Calculated properties

1. orthorhombic GaSnF5 [Immm, #71]: r2SCAN meta-GGA volume 15.7 Å³ per atom
2. triclinic C12H24Cl4CuN6O8S2 [P-1, #2]: r²SCAN+rVV10 volume 9.9 Å³ per atom
3. rhombohedral La2Co15Al2 [R-3m, #166]: r2SCAN meta-GGA volume 13.4 Å³ per atom
4. trigonal Ba2SrAs2 [P-3m1, #164]: r²SCAN+rVV10 volume 36.0 Å³ per atom
5. tetragonal Y5Ru2Rh [I4/mcm, #140]: r2SCAN meta-GGA volume 23.7 Å³ per atom
6. hexagonal FrUSe2 [P6_3/mmc, #194]: r²SCAN+rVV10 volume 34.5 Å³ per atom
7. hexagonal Dy2Ni12P7 [P-6, #174]: r2SCAN meta-GGA volume 12.2 Å³ per atom
8. tetragonal FeCoRh2 [P4/mmm, #123]: r2SCAN meta-GGA volume 13.2 Å³ per atom
9. triclinic CsRbCo2Br8 [P-1, #2]: r²SCAN+U+rVV10 volume 35.2 Å³ per atom
10. tetragonal GdRu2Si2 [I4/mmm, #139]: r2SCAN meta-GGA volume 16.7 Å³ per atom
11. cubic Ba4Bi3ZnO12 [Im-3m, #229]: r2SCAN meta-GGA volume 15.3 Å³ per atom
12. Sc4Mg3Co2 [P2/m]: r2SCAN meta-GGA volume 20.5 Å³ per atom
13. tetragonal LiAgCl2 [I-42d, #122]: r2SCAN meta-GGA volume 23.2 Å³ per atom
14. cubic barium indium tantalate [Fm-3m, #225]: r2SCAN meta-GGA volume 14.3 Å³ per atom
15. K2GePoO6 [R3]: r2SCAN meta-GGA volume 15.1 Å³ per atom
16. orthorhombic YMg3Pd2 [Immm, #71]: r2SCAN meta-GGA volume 20.7 Å³ per atom